Calculations on Pb2ZrTiO6 (I4mm) with PBE (remark: doubtful: the cell and its end members may not have kept one structure) yield a mixing energy relative to PbTiO<sub>3</sub> and PbZrO<sub>3</sub> in the P4mm structure of 12.11 meV/atom.